First-principles data

At the r²SCAN level, YMgAg₆ in C2/m shows a mean atomic volume of 18.8 Å^3/atom.

According to r2SCAN+rVV10, KLaHgBr6 in P-31c has a mean atomic volume of 36.2 Å^3/atom.

According to r2SCAN+rVV10, Cs₃Sr₂SnBr₉ in P3̄m1 has a mean atomic volume of 40.7 Å^3/atom.

At the r2SCAN+rVV10 level, AgTeSe2 in Pmn21 shows a mean atomic volume of 26.7 Å^3/atom.

At the r²SCAN level, Eu₂ZnCoO₂Se₂ in P3m1 shows a mean atomic volume of 19.2 Å^3/atom.

According to r²SCAN, LaYZnAl in F4̄3m has a mean atomic volume of 25.3 Å^3/atom.

According to r²SCAN, Th5Ge4As in I4/m has a mean atomic volume of 28.1 Å^3/atom.

At the r²SCAN level, HfTiIr in Imma shows a mean atomic volume of 17.2 Å^3/atom.